Relaxed structures from a DFT study of a Si dangling bond (backed by three Si, a centre of the Pb family) near the interface of SiO2 on Si0.75Ge0.25(110) strained to Si

They can include metastable forms and reference structures, such as a clean host or a free molecule. Learned potentials proposed many of the starting structures, and made any amorphous part.

A reaction's end (Ge24H8O73Si128), relaxed in r2SCAN:
233
Lattice="10.8886 0 0 0 11.5491 0 -0.1192 0.8476 31.2664" pbc="T T T"
Si 1.509 4.104 0.543
Si 1.491 0.329 0.614
Si 7.932 2.167 0.633
Si 7.968 6.086 0.627
Si 1.464 7.907 0.648
Si 2.864 6.045 0.675
Si 2.726 9.889 0.7
Si 6.632 0.221 0.848
Si 2.897 2.209 0.771
Si 6.683 4.142 0.833
Si 6.712 8.043 0.837
Si 8.076 9.942 0.8
Si 0.004 0.309 2.501
Si 9.495 2.208 2.452
Si 0.019 4.127 2.452
Si 9.495 6.031 2.46
Ge 0.016 7.957 2.566
Si 9.54 9.931 2.616
Si 4.029 6.054 2.709
Si 3.988 9.911 2.689
Si 5.347 0.253 2.778
Si 4.045 2.187 2.784
Ge 5.402 4.129 2.806
Ge 5.395 8.001 2.789
Si 1.238 0.276 4.537
Si 8.16 2.199 4.461
Si 1.284 4.165 4.485
Si 8.2 6.049 4.49
Si 6.784 0.295 4.613
Ge 2.613 2.205 4.642
Si 2.667 6.052 4.599
Si 1.298 7.949 4.606
Ge 2.643 9.907 4.631
Ge 8.184 9.909 4.597
Si 6.855 4.134 4.655
Si 6.823 7.952 4.666
Si 10.85 0.25 6.504
Ge 9.465 2.175 6.475
Ge -0.022 4.155 6.49
Si 4.079 6.048 6.501
Si 9.495 6.092 6.462
Si 10.861 7.984 6.546
Si 5.456 0.262 6.556
Ge 4.074 2.213 6.588
Si 5.468 4.149 6.552
Si 5.432 7.976 6.566
Si 4.079 9.903 6.558
Si 9.51 9.895 6.575
Ge 8.122 6.066 8.421
Ge 1.343 0.272 8.466
Si 6.788 0.27 8.486
Si 2.7 2.225 8.529
Si 8.123 2.194 8.462
Si 1.333 4.112 8.476
Si 6.772 4.107 8.491
Ge 2.715 6.054 8.471
Si 1.335 8 8.474
Si 6.747 8.01 8.52
Si 2.736 9.879 8.498
Si 8.144 9.902 8.493
Si 9.486 2.192 10.388
Si -0.014 4.09 10.405
Si 4.075 6.089 10.428
Ge 9.541 6.066 10.398
Si 0.016 8.023 10.43
Si 9.511 9.904 10.411
Si -0.036 11.824 10.433
Ge 5.404 11.819 10.442
Si 4.01 2.206 10.464
Ge 5.416 4.129 10.458
Si 5.428 7.991 10.475
Si 4.034 9.867 10.467
Si 8.131 2.196 12.316
Si 1.318 4.106 12.347
Si 2.679 2.192 12.395
Si 6.78 4.099 12.415
Ge 2.677 6.068 12.353
Ge 8.134 6.057 12.386
Si 1.307 8.023 12.407
Si 6.742 7.996 12.433
Si 2.707 9.904 12.418
Ge 8.16 9.903 12.384
Si 1.344 11.81 12.355
Si 6.773 11.838 12.399
Ge 9.52 2.221 14.245
Si 4.056 2.177 14.306
Si 5.426 4.077 14.338
Si 0.008 4.156 14.293
Ge 4.097 6.069 14.335
Si 9.528 6.067 14.311
Ge 0.016 11.786 14.343
Si 5.418 11.83 14.324
Si -0.029 7.985 14.356
Si 5.423 8.036 14.393
Si 4.03 9.924 14.392
Si 9.485 9.87 14.372
Si 1.452 4.102 16.153
Ge 8.079 6.057 16.204
Si 2.777 2.174 16.266
Ge 8.207 2.197 16.265
Si 6.741 4.093 16.279
Si 2.724 6.039 16.27
Si 8.077 9.912 16.258
Si 6.757 11.834 16.255
Si 1.351 11.854 16.333
Ge 1.304 7.978 16.367
Si 6.693 8.022 16.385
Si 2.709 9.928 16.384
Si 0.188 4.2 18.073
Si 9.515 5.945 18.065
Si 4.111 2.187 18.222
Si 9.662 2.328 18.183
Si 4.034 6.002 18.208
Si 9.406 9.97 18.168
Si 5.455 11.806 18.215
Si 5.439 4.118 18.253
Si 10.665 7.979 18.259
Si -0.037 11.809 18.258
Si 5.295 7.953 18.363
Si 4.007 9.981 18.387
H 3.185 2.167 19.395
O 8.577 2.756 19.352
O 8.597 5.51 19.371
O 1.067 4.356 19.477
O 6.436 11.743 19.539
O 6.37 4.135 19.626
O 3.111 6.019 19.574
O 8.522 10.105 19.56
O 0.866 11.551 19.61
O 6.11 7.682 19.793
O 3.149 10.277 19.779
Si 7.955 4.133 19.944
Si 1.922 5.354 20.433
Si 0.283 7.931 20.541
Si 7.426 10.867 20.465
Si 1.785 10.646 20.59
H 0.166 2.543 20.996
O 1.006 6.548 21.02
O 1.098 9.248 21.02
H 10.616 1.951 21.081
H 9.848 7.975 21.192
Si 6.116 8.196 21.322
O 6.648 9.725 21.309
O 8.305 4.107 21.498
O 8.098 11.899 21.512
O 2.515 4.518 21.669
O 4.634 8.215 21.994
O 1.957 11.479 21.955
O 6.997 7.219 22.29
O 3.112 2.111 22.589
O 4.97 3.989 22.576
Si 3.374 3.699 22.738
Si 7.722 0.842 23.007
O 6.626 2.021 23.011
Si 8.75 4.601 22.951
O 9.2 6.166 23.009
Si 2.105 0.986 23.169
O 9.995 3.734 23.48
Si 8.113 7.278 23.482
Si 6.101 3.423 23.605
Si 4.455 8.336 23.602
O 0.746 1.697 23.693
O 8.429 8.871 23.659
O 9.064 1.286 23.761
O 7.388 4.382 23.825
O 7.043 11.174 23.79
O 3.207 9.27 23.975
Si 10.236 2.299 24.195
O 4.137 6.862 24.216
O 5.828 8.934 24.238
O 2.951 4.069 24.268
Si 7.239 9.716 24.411
O 2.725 11.772 24.461
H 0.369 9.234 24.824
O 0.796 10.093 24.819
O 5.355 3.28 25.047
O 7.834 6.853 25.044
Si 2.397 10.266 24.966
Si 3.907 3.807 25.56
Si 3.623 6.703 25.749
O 10.126 2.533 25.802
O 2.019 6.967 25.847
O 7.596 9.921 25.975
O 10.3 7.166 26.111
O 9.083 4.891 26.337
O 4.014 5.239 26.319
Si 8.82 6.486 26.279
O 3.267 2.691 26.518
O 2.865 10.016 26.502
H 6.687 12.262 26.482
O 4.386 7.85 26.581
Si 0.814 7.042 26.921
Si 9.465 3.446 26.961
Si 6.774 10.896 26.995
O 5.308 10.287 27.188
Si 4.076 9.277 27.281
O 8.125 2.809 27.622
O 8.148 7.051 27.632
O 1.376 1.317 27.786
Si 2.653 2.289 27.944
O 0.88 5.762 27.878
O 1.016 8.311 27.887
O 10.475 3.592 28.222
O 7.48 10.886 28.45
O 9.868 12.04 28.545
O 2.178 3.637 28.715
O 9.687 9.438 28.707
O 3.741 1.493 28.844
Si 0.796 4.471 28.823
O 3.853 8.89 28.842
O 7.385 4.966 28.922
Si 7.452 3.367 28.988
Si 7.433 6.565 28.989
Si 0.542 12.135 28.956
O 5.928 2.856 29.073
O 5.927 7.161 29.077
Si 0.362 9.192 29.055
O 1.117 10.626 29.124
Si 8.938 10.823 29.092
Si 4.768 7.999 29.846
Si 4.802 2.074 29.915
O 8.307 2.92 30.305
O 8.324 6.994 30.288
O 0.664 1.343 30.386
O 0.555 4.881 30.369
O 0.482 8.522 30.52
O 3.788 6.987 30.651
O 8.871 10.915 30.7
O 5.522 0.914 30.78
H 3.555 10.754 30.829
O 3.999 3.06 30.916
O 5.512 9.014 30.859
H 5.588 5.036 30.983

A reaction's end (Ge24H8O73Si128), relaxed in r2SCAN:
233
Lattice="10.8886 0 0 0 11.5491 0 -0.1192 0.8476 31.2664" pbc="T T T"
Si 1.514 4.119 0.533
Si 1.495 0.342 0.605
Si 7.936 2.179 0.622
Si 7.971 6.097 0.621
Si 1.468 7.92 0.642
Si 2.868 6.059 0.665
Si 2.73 9.902 0.691
Si 6.637 0.232 0.838
Si 2.902 2.222 0.759
Si 6.686 4.154 0.824
Si 6.716 8.055 0.83
Si 8.08 9.953 0.793
Si 9.5 2.221 2.442
Si 0.024 4.139 2.442
Si 0.008 0.321 2.493
Si 9.5 6.043 2.452
Ge 0.02 7.969 2.559
Si 9.544 9.943 2.608
Si 4.033 6.067 2.698
Si 3.992 9.923 2.68
Si 5.352 0.266 2.768
Si 4.048 2.199 2.774
Ge 5.406 4.141 2.797
Ge 5.399 8.014 2.78
Si 1.242 0.288 4.529
Si 8.165 2.211 4.451
Si 1.289 4.176 4.476
Si 8.204 6.061 4.481
Si 6.788 0.307 4.603
Ge 2.617 2.216 4.633
Si 6.86 4.146 4.645
Si 2.671 6.064 4.589
Si 1.302 7.961 4.598
Ge 2.648 9.919 4.622
Ge 8.188 9.921 4.588
Si 6.828 7.963 4.658
Si 5.46 0.274 6.545
Si 10.854 0.261 6.495
Ge 9.469 2.186 6.466
Ge -0.017 4.167 6.481
Si 5.473 4.16 6.542
Si 4.084 6.059 6.491
Si 9.499 6.104 6.453
Si -0.023 7.996 6.537
Si 4.084 9.915 6.549
Ge 4.079 2.224 6.578
Si 5.437 7.987 6.556
Si 9.515 9.906 6.567
Ge 8.126 6.077 8.411
Ge 1.348 0.282 8.457
Si 6.793 0.281 8.476
Si 2.705 2.236 8.519
Si 8.128 2.205 8.454
Si 1.337 4.122 8.467
Si 6.777 4.117 8.48
Ge 2.72 6.065 8.46
Si 1.34 8.011 8.464
Si 6.751 8.02 8.511
Si 2.741 9.889 8.488
Si 8.148 9.913 8.485
Si -0.031 0.285 10.424
Si 9.492 2.202 10.38
Si -0.009 4.101 10.397
Ge 5.42 4.139 10.447
Si 4.079 6.099 10.418
Ge 9.546 6.076 10.387
Si 0.02 8.033 10.419
Si 9.516 9.914 10.401
Ge 5.409 11.829 10.432
Si 4.014 2.216 10.454
Si 5.433 8.001 10.466
Si 4.038 9.877 10.457
Si 8.137 2.205 12.309
Si 1.321 4.115 12.341
Ge 2.679 6.078 12.341
Si 1.346 11.819 12.346
Si 2.682 2.201 12.385
Si 6.787 4.108 12.401
Ge 8.14 6.066 12.375
Si 1.31 8.033 12.395
Si 6.749 8.005 12.424
Si 2.71 9.913 12.406
Ge 8.167 9.912 12.376
Si 6.78 11.848 12.387
Ge 9.522 2.229 14.244
Si 4.061 2.185 14.293
Si 5.43 4.086 14.32
Si 0.012 4.163 14.289
Ge 4.104 6.079 14.319
Si 9.533 6.076 14.302
Si -0.024 7.993 14.345
Ge 0.02 11.794 14.337
Si 5.422 11.838 14.308
Si 5.43 8.046 14.383
Si 4.035 9.932 14.378
Si 9.489 9.878 14.367
Si 1.462 4.109 16.148
Ge 8.081 6.066 16.193
Si 6.754 11.838 16.241
Si 2.788 2.179 16.256
Ge 8.2 2.206 16.262
Si 6.74 4.104 16.26
Si 2.734 6.045 16.253
Si 8.08 9.921 16.254
Si 1.362 11.862 16.322
Ge 1.315 7.984 16.351
Si 6.693 8.031 16.38
Si 2.718 9.935 16.37
Si 9.522 5.953 18.048
Si 0.193 4.207 18.064
Si 4.122 2.187 18.213
Si 9.667 2.34 18.17
Si 5.445 4.12 18.234
Si 4.034 6.001 18.196
Si 10.673 7.986 18.237
Si 9.425 9.983 18.154
Si -0.029 11.829 18.242
Si 5.461 11.801 18.206
Si 5.291 7.954 18.36
Si 4.002 9.984 18.382
H 3.194 2.176 19.385
O 8.632 2.765 19.384
O 8.608 5.519 19.358
O 1.045 4.35 19.487
O 3.096 6.01 19.55
O 6.472 11.73 19.506
O 6.391 4.123 19.594
O 8.571 10.123 19.563
O 0.854 11.602 19.615
O 6.108 7.673 19.788
O 3.117 10.281 19.756
Si 7.97 4.143 19.935
Si 1.909 5.359 20.424
Si 0.271 7.941 20.521
Si 7.455 10.871 20.455
Si 1.762 10.667 20.578
O 1.005 6.566 21.004
O 1.064 9.273 21.001
H 9.832 7.969 21.163
Si 6.129 8.196 21.314
O 6.695 9.71 21.289
O 8.276 4.142 21.496
O 8.092 11.915 21.509
O 2.514 4.544 21.668
H 4.778 11.23 21.908
O 1.941 11.489 21.947
O 4.646 8.248 21.985
H 4.781 11.969 21.972
O 6.994 7.218 22.294
O 3.096 2.133 22.58
O 4.965 4.002 22.573
Si 3.367 3.719 22.735
Si 8.74 4.621 22.947
Si 7.715 0.855 23.004
O 6.625 2.04 23.011
O 9.203 6.181 23.012
Si 2.091 1.002 23.153
O 9.984 3.743 23.454
Si 8.113 7.291 23.482
O 0.724 1.716 23.643
Si 6.098 3.441 23.604
Si 4.46 8.36 23.593
O 8.431 8.884 23.652
O 9.05 1.297 23.77
O 7.383 4.402 23.829
O 7.042 11.185 23.788
O 3.217 9.302 23.963
Si 10.225 2.313 24.179
O 4.134 6.885 24.202
O 5.834 8.946 24.236
O 2.946 4.087 24.265
Si 7.244 9.729 24.408
O 2.699 11.798 24.456
H 0.376 9.23 24.814
O 0.795 10.094 24.81
O 5.351 3.297 25.044
O 7.834 6.871 25.044
Si 2.394 10.285 24.956
Si 3.904 3.827 25.556
Si 3.624 6.724 25.737
O 10.138 2.555 25.786
O 2.02 6.989 25.835
O 7.603 9.933 25.971
O 10.303 7.185 26.106
O 9.09 4.908 26.328
O 4.014 5.262 26.309
Si 8.825 6.502 26.275
H 6.704 0.73 26.478
O 3.264 2.711 26.515
O 2.866 10.037 26.492
O 4.388 7.871 26.568
Si 9.473 3.463 26.949
Si 0.819 7.058 26.914
Si 6.781 10.911 26.988
O 5.31 10.31 27.17
Si 4.079 9.299 27.269
O 8.133 2.825 27.61
O 8.155 7.066 27.629
O 1.377 1.332 27.781
Si 2.654 2.303 27.94
O 0.89 5.773 27.865
O 1.022 8.323 27.884
O 10.48 3.607 28.212
O 7.481 10.894 28.446
O 9.868 12.052 28.538
O 2.181 3.649 28.715
O 9.691 9.449 28.698
O 3.744 1.505 28.836
Si 0.8 4.486 28.815
O 3.862 8.911 28.83
O 7.386 4.978 28.912
Si 0.542 12.148 28.95
Si 7.457 3.379 28.976
Si 7.436 6.577 28.983
Si 0.366 9.205 29.049
O 5.934 2.864 29.061
O 5.93 7.176 29.068
O 1.119 10.639 29.118
Si 8.94 10.833 29.085
Si 4.772 8.016 29.835
Si 4.808 2.085 29.905
O 8.311 2.933 30.294
O 8.327 7.005 30.282
O 0.663 1.356 30.38
O 0.557 4.9 30.36
O 0.484 8.536 30.514
O 3.788 7.005 30.638
O 8.876 10.925 30.693
O 5.527 0.925 30.77
H 3.558 10.766 30.82
O 4.007 3.072 30.907
O 5.517 9.027 30.85
H 5.592 5.049 30.974

A reaction's end (Ge24H8O73Si128), relaxed in HSE06:
233
Lattice="10.8886 0 0 0 11.5491 0 -0.1192 0.8476 31.2664" pbc="T T T"
Si 1.497 0.326 0.641
Si 1.511 4.101 0.555
Si 7.965 6.087 0.638
Si 7.932 2.173 0.657
Si 2.863 6.045 0.684
Si 1.467 7.907 0.665
Si 2.729 9.887 0.727
Si 2.899 2.209 0.791
Si 6.708 8.042 0.85
Si 8.064 9.945 0.81
Si 6.627 0.229 0.867
Si 6.683 4.145 0.852
Si 0 0.31 2.515
Si 9.496 2.21 2.47
Si 0.016 4.129 2.46
Si 9.492 6.03 2.47
Ge 0.012 7.957 2.578
Si 9.537 9.933 2.619
Si 4.025 6.054 2.719
Si 3.989 9.912 2.711
Si 5.345 0.254 2.795
Si 4.049 2.188 2.799
Ge 5.403 4.132 2.825
Ge 5.392 8.001 2.803
Si 1.233 0.276 4.547
Si 8.159 2.2 4.471
Si 1.282 4.169 4.49
Si 8.201 6.05 4.497
Si 6.784 0.296 4.623
Si 2.665 6.054 4.606
Si 1.296 7.949 4.617
Ge 2.641 9.909 4.647
Ge 8.184 9.91 4.603
Ge 2.608 2.206 4.651
Si 6.859 4.137 4.67
Si 6.825 7.95 4.677
Si 10.848 0.249 6.511
Ge 9.464 2.175 6.481
Ge -0.023 4.157 6.494
Si 4.08 6.049 6.503
Si 9.496 6.096 6.465
Si 5.457 0.263 6.563
Ge 4.076 2.214 6.593
Si 5.469 4.152 6.559
Si 5.432 7.977 6.572
Si 10.86 7.986 6.553
Si 4.083 9.904 6.568
Si 9.51 9.894 6.58
Ge 8.121 6.069 8.42
Ge 1.345 0.272 8.469
Si 6.79 0.271 8.489
Si 2.7 2.227 8.532
Si 8.122 2.195 8.465
Si 1.334 4.112 8.478
Si 6.772 4.107 8.493
Ge 2.716 6.057 8.47
Si 1.336 8.003 8.475
Si 6.746 8.014 8.523
Si 2.738 9.878 8.502
Si 8.144 9.904 8.494
Si 9.487 2.192 10.386
Si -0.014 4.089 10.403
Si 4.076 6.094 10.426
Ge 9.544 6.069 10.394
Si 0.018 8.028 10.427
Si 9.512 9.906 10.407
Si -0.037 11.825 10.432
Ge 5.402 11.82 10.442
Si 4.009 2.208 10.463
Ge 5.414 4.13 10.458
Si 5.429 7.993 10.476
Si 4.034 9.865 10.468
Si 8.131 2.198 12.309
Si 1.319 4.106 12.341
Ge 2.675 6.072 12.347
Si 1.345 11.809 12.347
Si 2.676 2.192 12.388
Si 6.782 4.099 12.41
Ge 8.135 6.059 12.38
Si 1.306 8.029 12.401
Si 6.742 7.998 12.431
Si 2.708 9.905 12.413
Ge 8.161 9.905 12.38
Si 6.775 11.841 12.396
Ge 9.525 2.223 14.233
Si 4.056 2.177 14.293
Si 5.424 4.076 14.325
Si 0.011 4.16 14.284
Ge 4.099 6.072 14.327
Si 9.533 6.07 14.3
Si -0.027 7.987 14.347
Ge 0.019 11.785 14.334
Si 5.418 11.832 14.316
Si 5.425 8.041 14.388
Si 4.031 9.927 14.384
Si 9.486 9.869 14.367
Si 1.459 4.104 16.139
Si 2.782 2.175 16.25
Ge 8.077 6.061 16.186
Si 8.076 9.913 16.248
Si 6.758 11.833 16.243
Ge 8.209 2.198 16.252
Si 6.745 4.093 16.255
Si 2.725 6.042 16.262
Si 1.358 11.857 16.318
Ge 1.302 7.98 16.359
Si 6.691 8.026 16.38
Si 2.71 9.931 16.37
Si 9.516 5.944 18.045
Si 0.193 4.205 18.056
Si 4.121 2.187 18.197
Si 9.671 2.333 18.164
Si 5.449 4.115 18.223
Si 4.041 5.995 18.194
Si 10.655 7.982 18.244
Si 9.406 9.979 18.156
Si -0.031 11.814 18.238
Si 5.456 11.803 18.2
Si 5.288 7.954 18.357
Si 4.004 9.985 18.372
O 8.595 2.756 19.338
O 8.602 5.503 19.347
H 3.199 2.176 19.369
O 1.068 4.362 19.459
O 8.532 10.13 19.548
O 6.429 11.734 19.526
O 6.381 4.125 19.589
O 3.131 5.988 19.562
O 0.868 11.559 19.59
O 6.094 7.688 19.789
O 3.147 10.291 19.759
Si 7.961 4.129 19.92
Si 1.928 5.35 20.416
Si 0.289 7.932 20.521
Si 7.425 10.871 20.454
Si 1.782 10.653 20.569
H 10.629 1.961 21.047
H 0.186 2.549 20.96
O 1.025 6.557 20.989
O 1.103 9.252 20.984
H 9.866 7.971 21.192
Si 6.119 8.197 21.318
O 6.659 9.72 21.291
O 8.294 4.111 21.475
O 8.08 11.905 21.507
O 2.499 4.517 21.663
O 1.937 11.475 21.941
O 4.645 8.222 22
O 7.001 7.224 22.285
O 3.067 2.108 22.577
O 4.944 3.962 22.564
Si 3.349 3.688 22.73
Si 8.725 4.593 22.934
Si 7.703 0.83 23.006
O 6.609 2.007 23.018
O 9.185 6.152 23.001
Si 2.071 0.979 23.158
O 9.955 3.712 23.471
Si 8.11 7.27 23.482
Si 6.078 3.412 23.594
Si 4.463 8.338 23.604
O 0.709 1.679 23.682
O 8.433 8.86 23.659
O 9.036 1.266 23.775
O 7.357 4.383 23.794
O 7.025 11.153 23.773
O 3.233 9.292 23.974
Si 10.205 2.285 24.195
O 4.114 6.873 24.214
O 5.842 8.908 24.244
O 2.938 4.06 24.26
Si 7.244 9.706 24.406
O 2.699 11.776 24.45
H 0.407 9.195 24.816
O 0.813 10.061 24.827
O 5.34 3.279 25.037
O 7.845 6.845 25.044
Si 2.408 10.268 24.966
Si 3.895 3.806 25.551
Si 3.61 6.704 25.747
O 10.105 2.532 25.799
O 2.008 6.965 25.862
O 7.607 9.931 25.962
O 10.297 7.151 26.137
O 9.068 4.885 26.345
O 4.003 5.239 26.301
Si 8.816 6.478 26.29
O 3.259 2.695 26.517
O 2.892 10.027 26.497
H 6.674 12.26 26.471
O 4.376 7.843 26.582
Si 0.811 7.044 26.942
Si 9.464 3.446 26.968
Si 6.784 10.896 26.986
O 5.331 10.266 27.192
Si 4.089 9.273 27.281
O 8.137 7.042 27.639
O 8.136 2.812 27.653
O 1.393 1.317 27.815
O 0.89 5.779 27.912
O 1.009 8.321 27.896
Si 2.663 2.297 27.95
O 10.49 3.604 28.21
O 7.503 10.901 28.43
O 9.887 12.041 28.573
O 2.186 3.645 28.712
O 9.695 9.446 28.733
O 3.763 1.515 28.843
Si 0.805 4.474 28.831
O 3.869 8.888 28.841
O 7.393 4.967 28.946
Si 7.465 3.372 29.016
Si 7.432 6.563 29.003
Si 0.559 12.132 28.982
O 5.943 2.865 29.107
O 5.925 7.152 29.093
Si 0.368 9.197 29.072
O 1.128 10.624 29.144
Si 8.944 10.831 29.102
Si 4.807 2.087 29.933
Si 4.769 7.996 29.854
O 8.316 2.933 30.335
O 8.316 6.996 30.302
O 0.68 1.332 30.412
O 0.565 4.864 30.381
O 0.494 8.528 30.533
O 3.782 6.995 30.66
O 8.841 10.921 30.704
O 5.516 0.928 30.804
O 3.99 3.063 30.928
O 5.514 9.004 30.869
H 3.56 10.754 30.86
H 5.586 5.032 31.006

A reaction's end (Ge24H8O73Si128), relaxed in HSE06:
233
Lattice="10.8886 0 0 0 11.5491 0 -0.1192 0.8476 31.2664" pbc="T T T"
Si 1.514 4.114 0.545
Si 1.501 0.339 0.632
Si 7.936 2.185 0.646
Si 7.967 6.099 0.632
Si 2.867 6.058 0.673
Si 1.469 7.92 0.656
Si 2.732 9.9 0.718
Si 2.903 2.222 0.78
Si 6.686 4.156 0.843
Si 6.711 8.054 0.841
Si 8.068 9.957 0.802
Si 6.632 0.241 0.858
Si 0.004 0.322 2.507
Si 9.5 2.222 2.46
Si 0.02 4.141 2.451
Si 9.496 6.042 2.462
Ge 0.015 7.969 2.569
Si 9.541 9.944 2.611
Si 4.029 6.066 2.708
Si 3.992 9.925 2.701
Si 5.349 0.267 2.785
Si 4.051 2.2 2.79
Ge 5.406 4.144 2.816
Ge 5.396 8.013 2.794
Si 1.237 0.287 4.538
Si 8.163 2.211 4.461
Si 1.286 4.18 4.481
Si 8.205 6.061 4.488
Si 6.788 0.308 4.613
Ge 2.611 2.217 4.641
Si 2.669 6.065 4.596
Si 1.3 7.96 4.607
Ge 2.645 9.92 4.638
Ge 8.188 9.922 4.593
Si 6.863 4.147 4.66
Si 6.829 7.961 4.668
Si 10.852 0.259 6.502
Ge 9.469 2.185 6.472
Ge -0.019 4.168 6.486
Si 5.473 4.162 6.549
Si 4.085 6.059 6.492
Si 9.5 6.106 6.456
Si -0.024 7.997 6.543
Si 5.461 0.273 6.552
Ge 4.08 2.224 6.583
Si 5.436 7.987 6.562
Si 4.087 9.914 6.558
Si 9.514 9.905 6.571
Ge 8.124 6.079 8.411
Ge 1.349 0.281 8.46
Si 6.794 0.281 8.478
Si 2.704 2.237 8.522
Si 8.126 2.205 8.457
Si 1.338 4.122 8.469
Si 6.777 4.117 8.483
Ge 2.72 6.066 8.46
Si 1.341 8.013 8.464
Si 6.75 8.023 8.514
Si 2.743 9.888 8.491
Si 8.147 9.913 8.485
Si -0.033 0.285 10.422
Si 9.492 2.201 10.378
Si -0.009 4.098 10.395
Ge 5.418 4.139 10.446
Si 4.08 6.102 10.416
Ge 9.549 6.078 10.383
Si 0.022 8.037 10.416
Si 9.516 9.915 10.398
Ge 5.407 11.829 10.43
Si 4.013 2.216 10.454
Si 5.433 8.002 10.467
Si 4.038 9.874 10.457
Si 8.137 2.206 12.303
Si 1.322 4.114 12.335
Ge 2.678 6.08 12.336
Si 1.348 11.817 12.339
Si 2.679 2.2 12.379
Si 6.788 4.107 12.396
Ge 8.141 6.067 12.37
Si 1.31 8.037 12.39
Si 6.748 8.006 12.422
Si 2.711 9.914 12.402
Ge 8.167 9.913 12.372
Si 6.781 11.849 12.384
Ge 9.527 2.23 14.233
Si 4.061 2.184 14.28
Si 5.428 4.084 14.308
Si 0.016 4.166 14.281
Ge 4.106 6.081 14.313
Si 9.538 6.078 14.291
Si -0.022 7.995 14.336
Ge 0.022 11.792 14.328
Si 5.422 11.839 14.299
Si 5.431 8.05 14.379
Si 4.036 9.934 14.37
Si 9.489 9.876 14.362
Si 1.469 4.109 16.134
Si 2.793 2.18 16.24
Ge 8.203 2.206 16.249
Si 6.745 4.103 16.237
Si 2.736 6.046 16.247
Ge 8.079 6.07 16.176
Si 8.079 9.922 16.244
Si 6.756 11.838 16.228
Ge 1.314 7.984 16.343
Si 1.368 11.864 16.308
Si 6.691 8.034 16.376
Si 2.718 9.936 16.356
Si 0.199 4.21 18.048
Si 9.524 5.951 18.028
Si 9.423 9.991 18.144
Si 4.131 2.187 18.188
Si 9.676 2.343 18.151
Si 5.456 4.115 18.207
Si 4.043 5.992 18.185
Si 10.663 7.988 18.221
Si -0.024 11.833 18.223
Si 5.462 11.799 18.188
Si 5.284 7.955 18.355
Si 3.998 9.988 18.367
O 8.614 5.511 19.334
H 3.205 2.183 19.358
O 8.652 2.765 19.371
O 1.047 4.356 19.47
O 3.118 5.975 19.542
O 6.467 11.721 19.488
O 6.405 4.11 19.561
O 8.576 10.14 19.552
O 0.855 11.612 19.594
O 3.113 10.296 19.735
O 6.092 7.681 19.785
Si 7.98 4.137 19.913
Si 1.916 5.354 20.409
Si 7.452 10.874 20.442
Si 0.279 7.943 20.5
Si 1.758 10.675 20.557
O 1.028 6.577 20.972
O 1.066 9.279 20.966
H 9.85 7.961 21.161
Si 6.131 8.199 21.31
O 6.696 9.711 21.27
O 8.278 4.143 21.473
O 8.076 11.919 21.502
O 2.496 4.544 21.667
H 4.775 11.269 21.881
O 1.917 11.488 21.933
H 4.764 12.009 21.936
O 4.656 8.25 21.991
O 7.001 7.226 22.287
O 3.051 2.131 22.566
O 4.94 3.974 22.561
Si 3.342 3.709 22.729
Si 8.72 4.615 22.93
Si 7.701 0.844 23
O 6.616 2.03 23.016
O 9.191 6.17 23.003
Si 2.058 0.996 23.143
O 9.948 3.726 23.452
Si 8.112 7.285 23.482
O 0.693 1.703 23.643
Si 6.079 3.432 23.591
Si 4.468 8.36 23.597
O 8.435 8.875 23.654
O 9.031 1.279 23.774
O 7.354 4.407 23.794
O 7.029 11.168 23.771
O 3.239 9.317 23.963
Si 10.198 2.302 24.181
O 4.114 6.894 24.203
O 5.847 8.924 24.241
O 2.937 4.076 24.26
Si 7.248 9.721 24.404
O 2.679 11.799 24.442
H 0.411 9.201 24.803
O 0.812 10.069 24.818
O 5.341 3.296 25.034
O 7.845 6.864 25.043
Si 2.406 10.287 24.955
Si 3.897 3.824 25.548
Si 3.613 6.724 25.737
O 10.111 2.551 25.786
O 2.011 6.982 25.852
O 7.612 9.944 25.96
O 10.301 7.167 26.13
O 9.072 4.9 26.336
O 4.009 5.259 26.294
Si 8.82 6.494 26.285
H 6.685 0.728 26.465
O 3.263 2.714 26.515
O 2.893 10.048 26.486
O 4.379 7.865 26.57
Si 0.816 7.059 26.934
Si 9.468 3.462 26.957
Si 6.789 10.913 26.98
O 5.332 10.288 27.182
Si 4.091 9.294 27.27
O 8.142 2.826 27.642
O 8.143 7.056 27.635
O 1.395 1.331 27.808
Si 2.665 2.311 27.946
O 0.897 5.793 27.903
O 1.014 8.335 27.888
O 10.495 3.619 28.199
O 7.505 10.914 28.426
O 9.889 12.055 28.564
O 2.188 3.658 28.711
O 9.698 9.459 28.724
O 3.764 1.527 28.838
Si 0.808 4.489 28.823
O 3.873 8.906 28.83
O 7.392 4.979 28.935
Si 7.468 3.384 29.006
Si 7.433 6.575 28.996
Si 0.561 12.146 28.974
O 5.947 2.874 29.096
O 5.928 7.166 29.083
Si 0.371 9.211 29.064
O 1.13 10.639 29.135
Si 8.947 10.844 29.095
Si 4.772 8.011 29.843
Si 4.811 2.098 29.924
O 8.319 2.947 30.324
O 8.318 7.006 30.296
O 0.681 1.346 30.404
O 0.565 4.879 30.372
O 0.496 8.541 30.525
O 3.783 7.011 30.648
O 8.847 10.934 30.697
O 5.52 0.939 30.795
H 3.563 10.767 30.85
O 3.997 3.076 30.92
O 5.518 9.018 30.86
H 5.589 5.046 30.997
